{"formula": "In3Ga4AlP8", "sg": "Pm", "case": "+2.25% shear strain between [100] and [010]", "xc": "HSE06@PBE", "calculated band gap [eV]": 1.76}
{"formula": "B2SbAs", "sg": "Cm", "case": "+1% uniaxial strain along [100]", "xc": "HSE12s", "calculated band gap [eV]": 1.17}
{"formula": "C16H12O2", "sg": "P2_1, monoclinic", "xc": "HSE06+D3", "calculated band gap [eV]": 3.67}
{"formula": "Y6In3O2", "sg": "I4/mmm", "case": "+2.4% biaxial strain in the (001) plane, other dimensions held", "xc": "HISS", "calculated band gap [eV]": 0.00}
{"formula": "tin fluoride (SnF4)", "sg": "I-43m, cubic", "xc": "M06-2X", "calculated band gap [eV]": 9.35}
{"formula": "NaLi2Ba3SbBi2", "sg": "Imm2, orthorhombic", "xc": "LDA", "calculated band gap [eV]": 0.55}
{"formula": "C6H10S2", "sg": "P21/c", "case": "+1.5% biaxial strain in the (001) plane, other dimensions held", "xc": "HSE06+D3", "calculated band gap [eV]": 4.82}
{"formula": "Mg2AsP7", "sg": "P1, triclinic", "case": "-3% uniaxial strain along [001], other dimensions held", "xc": "HSE06", "calculated band gap [eV]": 0.93}
{"formula": "GaSeS", "sg": "P-1, triclinic", "xc": "rVV10", "calculated band gap [eV]": 0.48}
{"formula": "InB3AsSb3", "sg": "Amm2", "xc": "HSE06", "calculated band gap [eV]": 0.56}
{"formula": "potassium rhodium fluoride (KRhF6)", "sg": "R-3, rhombohedral", "xc": "PBEsol", "calculated band gap [eV]": 0.00}
{"formula": "TaMo2S3Se3", "sg": "Cm", "case": "+1.5% biaxial strain in the (001) plane, other dimensions held", "xc": "v2-sregTM", "calculated band gap [eV]": 0.00}
{"formula": "Zr3Co2Ga3", "sg": "P-62m", "case": "+2.25% shear strain between [1-100] and [0001]", "xc": "optPBE-vdW", "calculated band gap [eV]": 0.00}
{"formula": "Cr-Mn-Pt compound CrMnPt6", "sg": "P4/mmm, tetragonal", "case": "+1% biaxial strain in the (110) plane", "xc": "r²SCAN-L", "calculated band gap [eV]": 0.00}
{"formula": "barium strontium hafnium sulfide (BaSrHfS4)", "sg": "Cmmm, orthorhombic", "case": "+0.5% biaxial strain in the (001) plane", "xc": "BLYP", "calculated band gap [eV]": 0.70}
{"formula": "indium manganese gallium bromide (InMnGaBr6)", "sg": "P312, trigonal", "xc": "HSE06", "calculated band gap [eV]": 1.80}